DFT results

scotlandite (PbSO$_{3}$) / r2SCAN shifted to the HSE06 gap / direct absorption onset at α = 1 μm⁻¹: 4.46 eV / computed absorption onset relative to the band gap: 0.01 eV / direct absorption onset at α = 10 μm⁻¹: 4.89 eV / direct optical absorption coefficient α at λ = 589 nm: 0.00 per μm / ideal solar cell efficiency for a 0.5 μm thick absorber with direct absorption only: 0.0 %
BaAg$_{2}$CuV$_{2}$O$_{8}$ [P$\bar{1}$, No. 2] / r2SCAN shifted to the HSE06 gap / direct absorption onset at α = 1 μm⁻¹: 3.12 eV / computed absorption onset relative to the band gap: 0.01 eV / direct absorption onset at α = 10 μm⁻¹: 5.02 eV / direct optical absorption coefficient α at λ = 589 nm: 0.00 per μm / ideal solar cell efficiency for a 0.5 μm thick absorber with direct absorption only: 2.9 %
Fr2NaAlF6 [R-3m] / r2SCAN shifted to the HSE06 gap / direct absorption onset at α = 1 μm⁻¹: 8.55 eV / computed absorption onset relative to the band gap: 0.15 eV / direct absorption onset at α = 10 μm⁻¹: 9.38 eV / direct optical absorption coefficient α at λ = 589 nm: 0.00 per μm / ideal solar cell efficiency for a 0.5 μm thick absorber with direct absorption only: 0.0 %
BP$_{2}$H$_{5}$ [P1, No. 1] / r2SCAN+rVV10 shifted to the HSE06 gap / direct absorption onset at α = 1 μm⁻¹: 4.24 eV / computed absorption onset relative to the band gap: 0.19 eV / direct absorption onset at α = 10 μm⁻¹: 4.43 eV / direct optical absorption coefficient α at λ = 589 nm: 0.00 per μm / ideal solar cell efficiency for a 0.5 μm thick absorber with direct absorption only: 0.0 %
RbSr(CO$_{3}$)F [P$\bar{6}$m2, No. 187] / r2SCAN shifted to the HSE06 gap / direct absorption onset at α = 1 μm⁻¹: 7.40 eV / computed absorption onset relative to the band gap: 1.44 eV / direct absorption onset at α = 10 μm⁻¹: 8.65 eV / direct optical absorption coefficient α at λ = 589 nm: 0.00 per μm / ideal solar cell efficiency for a 0.5 μm thick absorber with direct absorption only: 0.0 %
β-Ba(OH)$_{2}$ / r2SCAN shifted to the HSE06 gap / direct absorption onset at α = 1 μm⁻¹: 6.46 eV / computed absorption onset relative to the band gap: 0.12 eV / direct absorption onset at α = 10 μm⁻¹: 7.28 eV / direct optical absorption coefficient α at λ = 589 nm: 0.00 per μm / ideal solar cell efficiency for a 0.5 μm thick absorber with direct absorption only: 0.0 %
K$_{2}$TlI$_{3}$ [Immm, No. 71] / r2SCAN shifted to the HSE06 gap+SOC / direct absorption onset at α = 1 μm⁻¹: 3.48 eV / computed absorption onset relative to the band gap: 0.01 eV / direct absorption onset at α = 10 μm⁻¹: 3.54 eV / direct optical absorption coefficient α at λ = 589 nm: 0.00 per μm / ideal solar cell efficiency for a 0.5 μm thick absorber with direct absorption only: 1.3 %
Sr2NBr [R-3m] / r2SCAN shifted to the HSE06 gap / direct absorption onset at α = 1 μm⁻¹: 2.96 eV / computed absorption onset relative to the band gap: 0.07 eV / direct absorption onset at α = 10 μm⁻¹: 3.64 eV / direct optical absorption coefficient α at λ = 589 nm: 0.00 per μm / ideal solar cell efficiency for a 0.5 μm thick absorber with direct absorption only: 4.9 %
SrO [P6$_{3}$/mmc, No. 194] / r2SCAN shifted to the HSE06 gap / direct absorption onset at α = 1 μm⁻¹: 4.85 eV / computed absorption onset relative to the band gap: 0.16 eV / direct absorption onset at α = 10 μm⁻¹: 5.23 eV / direct optical absorption coefficient α at λ = 589 nm: 0.00 per μm / ideal solar cell efficiency for a 0.5 μm thick absorber with direct absorption only: 0.0 %
RbCeMnSe$_{3}$ [Cmcm, No. 63] / r2SCAN+rVV10 shifted to the HSE06 gap / direct absorption onset at α = 1 μm⁻¹: 2.98 eV / computed absorption onset relative to the band gap: 0.06 eV / direct absorption onset at α = 10 μm⁻¹: 4.62 eV / direct optical absorption coefficient α at λ = 589 nm: 0.00 per μm / ideal solar cell efficiency for a 0.5 μm thick absorber with direct absorption only: 3.4 %
C18H20N4O8 [P-1] / r2SCAN+rVV10 shifted to the HSE06 gap / direct absorption onset at α = 1 μm⁻¹: 3.72 eV / computed absorption onset relative to the band gap: 0.52 eV / direct absorption onset at α = 10 μm⁻¹: 4.01 eV / direct optical absorption coefficient α at λ = 589 nm: 0.00 per μm / ideal solar cell efficiency for a 0.5 μm thick absorber with direct absorption only: 1.1 %
CsSrBr$_{3}$ [Pnma, No. 62] / r2SCAN+rVV10 shifted to the HSE06 gap / direct absorption onset at α = 1 μm⁻¹: 5.92 eV / computed absorption onset relative to the band gap: 0.06 eV / direct absorption onset at α = 10 μm⁻¹: 6.63 eV / direct optical absorption coefficient α at λ = 589 nm: 0.00 per μm / ideal solar cell efficiency for a 0.5 μm thick absorber with direct absorption only: 0.0 %
C7H6F2 [P21/c] / r2SCAN+rVV10 shifted to the HSE06 gap / direct absorption onset at α = 1 μm⁻¹: 5.34 eV / computed absorption onset relative to the band gap: 0.03 eV / direct absorption onset at α = 10 μm⁻¹: 5.50 eV / direct optical absorption coefficient α at λ = 589 nm: 0.00 per μm / ideal solar cell efficiency for a 0.5 μm thick absorber with direct absorption only: 0.0 %
Li3VF6 [C2/c] / r2SCAN+U shifted to the HSE06 gap / direct absorption onset at α = 1 μm⁻¹: 7.11 eV / computed absorption onset relative to the band gap: 3.47 eV / direct absorption onset at α = 10 μm⁻¹: 7.21 eV / direct optical absorption coefficient α at λ = 589 nm: 0.00 per μm / ideal solar cell efficiency for a 0.5 μm thick absorber with direct absorption only: 0.2 %
SrWO$_{4}$ [P4/nbm, No. 125] / r2SCAN shifted to the HSE06 gap / direct absorption onset at α = 1 μm⁻¹: 5.78 eV / computed absorption onset relative to the band gap: 0.42 eV / direct absorption onset at α = 10 μm⁻¹: 6.12 eV / direct optical absorption coefficient α at λ = 589 nm: 0.00 per μm / ideal solar cell efficiency for a 0.5 μm thick absorber with direct absorption only: 0.0 %
CmCl$_{3}$ [P6$_{3}$/m, No. 176] / r2SCAN shifted to the HSE06 gap / direct absorption onset at α = 1 μm⁻¹: 5.62 eV / computed absorption onset relative to the band gap: 0.05 eV / direct absorption onset at α = 10 μm⁻¹: 5.70 eV / direct optical absorption coefficient α at λ = 589 nm: 0.00 per μm / ideal solar cell efficiency for a 0.5 μm thick absorber with direct absorption only: 0.0 %